DFT results

According to B3LYP-D4/C-PCM, TS2 of the aqueous SiH(OH)<sub>2</sub>-GeH<sub>3</sub> + H2O reaction assisted by H<sub>3</sub>PO<sub>4</sub> (Si–Ge cleavage, cluster model of SiGe) (3 further explicit waters, etchant at 1 mol/L, associative path; at this point: Si-Ge breaks) has a Si–Ge distance to the leaving group of 2.985 Å and a magnitude of the imaginary vibrational frequency of 116 cm-1. According to B3LYP-D4/C-PCM, the solvated intermediate in oxidation of the Si-Ge bond of cluster SiH<sub>2</sub>(GeH<sub>3</sub>)-GeH<sub>3</sub> (SiGe model) by HO<sub>2</sub>⁻ in aqueous solution (4 further explicit waters, etchant at 1 mol/L, multistep oxidation; at this point: adduct) has a Si–Ge distance to the leaving group of 2.409 Å, a new Si–O bond length of 1.878 Å and an angle between the newly bound group and the leaving group at the reaction center of 86 deg. At the B3LYP-D4/C-PCM level, the second transition state in the aqueous cleavage of the Si-Ge bond of Si(GeH3)(SiH3)(OH)-GeH3 (a cluster model of SiGe) by water (3 further explicit waters, in pure water, direct path with no adduct; at this point: 2 H transfers) shows a Si–Ge distance to the leaving group of 4.121 Å and a magnitude of the imaginary vibrational frequency of 1264 cm-1. According to B3LYP-D4/C-PCM, the intermediate in the aqueous oxidation of the Si-Ge bond of Si(OH)3-GeH3 (a cluster model of SiGe) by peracetic acid with HF (3 further explicit waters, etchant at 1 mol/L, its parts already together, multistep oxidation; at this point: adduct) has a Si–Ge distance to the leaving group of 2.416 Å. According to B3LYP-D4/C-PCM, the first intermediate in the aqueous cleavage of the Si-Ge bond of Si(OH)-Ge at a corner of a ten-atom cage cut from silicon and capped with H, as on a (111) face, with Si elsewhere (a cluster model of SiGe) by HF (3 further explicit waters, etchant at 1 mol/L, associative path; at this point: adduct) has a Si–Ge distance to the leaving group of 2.624 Å, a new Si–F bond length of 1.783 Å and an angle between the newly bound group and the leaving group at the reaction center of 177 deg. According to B3LYP-D4/C-PCM, the first transition state in aqueous cleavage of the Si-Ge bond of SiH(GeH<sub>3</sub>)<sub>2</sub>-GeH<sub>3</sub> (cluster model of SiGe) by OH⁻ with N(CH<sub>3</sub>)<sub>4</sub>⁺ (3 further explicit waters, etchant at 1 mol/L, its parts already together, associative path; at this point: Si-O forms) has a Si–Ge distance to the leaving group of 2.384 Å, a magnitude of the imaginary vibrational frequency of 118 cm-1, a d(Si–O) of the forming bond of 2.418 Å and an angle between the forming bond and the leaving-group bond of 82 deg. According to B3LYP-D4/C-PCM, the first saddle point for oxidation of the Si-Ge bond of Si(GeH<sub>3</sub>)(OH)<sub>2</sub>-GeH<sub>3</sub>, a cluster model of SiGe, by H<sub>2</sub>O<sub>2</sub> in water (2 further explicit waters, etchant at 1 mol/L, multistep oxidation; at this point: Si-O forms and 2 H transfers) has a Si–Ge distance to the leaving group of 2.405 Å, a magnitude of the imaginary vibrational frequency of 227 cm-1, a d(Si–O) of the forming bond of 1.937 Å and an angle between the forming bond and the leaving-group bond of 90 deg. At the B3LYP-D4/C-PCM level, the first transition state in aqueous cleavage of the Si-Ge bond of Si(GeH<sub>3</sub>)<sub>2</sub>(OH)-GeH<sub>3</sub> (cluster model of SiGe) by OH⁻ with N(CH<sub>3</sub>)<sub>4</sub>⁺ (3 further explicit waters, etchant at 1 mol/L, its parts already together, associative path; at this point: Si-O forms) shows a Si–Ge distance to the leaving group of 2.393 Å, a magnitude of the imaginary vibrational frequency of 62 cm-1, a d(Si–O) of the forming bond of 2.603 Å and an angle between the forming bond and the leaving-group bond of 77 deg. At the B3LYP-D4/C-PCM level, transition state 1 of the Si(GeH<sub>3</sub>)(OH)<sub>2</sub>-GeH<sub>3</sub> + OH⁻ reaction in water (Si–Ge scission, cluster model of SiGe) (2 further explicit waters, etchant at 1 mol/L, associative path; at this point: Si-O forms) shows a Si–Ge distance to the leaving group of 2.384 Å, a magnitude of the imaginary vibrational frequency of 68 cm-1, a d(Si–O) of the forming bond of 2.564 Å and an angle between the forming bond and the leaving-group bond of 76 deg. At the B3LYP-D4/C-PCM level, the third transition state in the aqueous cleavage of the Si-Ge bond of Si(GeH3)(OH)2-GeH3 (a cluster model of SiGe) by F⁻ (2 further explicit waters, etchant at 1 mol/L, associative path; at this point: H transfer) shows a Si–Ge distance to the leaving group of 4.126 Å and a magnitude of the imaginary vibrational frequency of 1340 cm-1. According to B3LYP-D4/C-PCM, the third transition state in the aqueous cleavage of the Si-Ge bond of Si(GeH3)(OH)2-GeH3 (a cluster model of SiGe) by water (4 further explicit waters, in pure water, associative path; at this point: H transfer) has a Si–Ge distance to the leaving group of 5.248 Å and a magnitude of the imaginary vibrational frequency of 610 cm-1. According to B3LYP-D4/C-PCM, the initial intermediate of aqueous F⁻ cleavage of the Si-Ge bond in Si(GeH<sub>3</sub>)(OH)<sub>2</sub>-GeH<sub>3</sub>, a cluster model for SiGe (no further explicit waters, etchant at 1 mol/L, associative path; at this point: adduct) has a Si–Ge distance to the leaving group of 2.424 Å, a new Si–F bond length of 1.771 Å and an angle between the newly bound group and the leaving group at the reaction center of 86 deg. According to B3LYP-D4/C-PCM, the third transition state in the aqueous cleavage of the Si-Ge bond of Si(OH)3-GeH3 (a cluster model of SiGe) by NH2O⁻ (3 further explicit waters, etchant at 1 mol/L, associative path; at this point: H transfer) has a Si–Ge distance to the leaving group of 4.182 Å and a magnitude of the imaginary vibrational frequency of 1367 cm-1.